* aqueous cleavage of the Si-O bond of SiF-O at a bridgehead of the cage Si(OSiH2O)3SiH (a cluster model of SiO2) by F⁻, 3 further explicit waters, etchant at 1 mol/L, associative path: LC-ωPBE-D3(BJ)/SMD//B3LYP-D4 (remark: this method missed its lab check) Gibbs energy barrier at 25 °C (largest rise from the reactants or any minimum reached first) 61.4 kJ/mol, log10 of the Eyring rate per bond in s⁻¹ (25 °C, 1 mol/L of etchant) 2.0
* attack of H$_{3}$PO$_{4}$(aq) that breaks the Si–N bond of Si(OH)$_{3}$-NHSiH$_{3}$ (a cluster representing silicon nitride), 4 further explicit waters, etchant at 1 mol/L, associative path: ωB97M-V/C-PCM//B3LYP-D4 (remark: this method missed its lab check; ωB97M-V's Si-N barriers are far below those from measured etch rates) Gibbs energy barrier at 25 °C (largest rise from the reactants or any minimum reached first) 37.0 kJ/mol, log10 of the Eyring rate per bond in s⁻¹ (25 °C, 1 mol/L of etchant) 6.3
* aqueous In-O scission with the HF/H$_{3}$O⁺ pair as the etchant (InF$_{2}$(H$_{2}$O)-OIn(OH)$_{2}$(H$_{2}$O) cluster for In$_{2}$O$_{3}$), 3 further explicit waters, etchant at 1 mol/L, its parts already together, a path on which the metal first binds the new group: LC-ωPBE-D3(BJ)/SMD//B3LYP-D4 (remark: this method missed its lab check; the metal has fewer neighbors than in many solids, so may react far more easily than its film; the metal may hold too few waters; ωB97M-V's barriers on metals are below measured ones; forms with a further bridge, which can be much lower, were left out) Gibbs energy barrier at 25 °C (largest rise from the reactants or any minimum reached first) 53.6 kJ/mol, log10 of the Eyring rate per bond in s⁻¹ (25 °C, 1 mol/L of preassociated etchant) 3.4
* oxidative attack of peracetic acid on the Ge–Si bond of Ge(OH)F$_{2}$–SiH$_{3}$ (a cluster mimicking SiGe) in aqueous medium, 3 further explicit waters, etchant at 1 mol/L, an alternative to the lowest path found, multistep oxidation: PBE0-D3(BJ)/SMD//B3LYP-D4 (remark: this method missed its lab check; rough, as a constrained structure stands in for a saddle; ωB97M-V's barriers for Ge and SiGe are far above those from measured etch rates) Gibbs energy barrier at 25 °C (largest rise from the reactants or any minimum reached first) 38.4 kJ/mol